[Boltzmann equation in PET-MAD, on a structure that the potential relaxed and DFT didn't] orthorhombic Cu6BaO4 [Pbcn], temperature: 300: κC/(κP + κC) at room temperature (phonon BTE, ML potential) = 34.48 %, four-phonon scattering fraction for heat-carrying phonons at room temperature (BTE, MLIP) = 13.6 %, κ-weighted median phonon MFP (MLIP, BTE, 300 K) = 6.7 nm, BTE-calculated a-axis lattice thermal conductivity κL at room temperature using a machine learning potential (MLP) = 0.91 W/(m K), lattice thermal conductivity along the b axis at room temperature from the Boltzmann transport equation with a machine-learning potential = 0.91 W/(m K), c-axis phonon thermal conductivity κph at room temperature (Boltzmann transport equation, MLFF) = 1.23 W/(m K)
[Boltzmann equation in PET-OMat, on a structure that the potential relaxed and DFT didn't] monoclinic Ni2Lu3Sb3O14 [C2], temperature: 300: κC/(κP + κC) at room temperature (phonon BTE, ML potential) = 46.96 %, four-phonon scattering fraction for heat-carrying phonons at room temperature (BTE, MLIP) = 11.8 %, κ-weighted median phonon MFP (MLIP, BTE, 300 K) = 7.3 nm, BTE-calculated a-axis lattice thermal conductivity κL at room temperature using a machine learning potential (MLP) = 1.57 W/(m K), lattice thermal conductivity along the b axis at room temperature from the Boltzmann transport equation with a machine-learning potential = 1.33 W/(m K), c-axis phonon thermal conductivity κph at room temperature (Boltzmann transport equation, MLFF) = 1.50 W/(m K)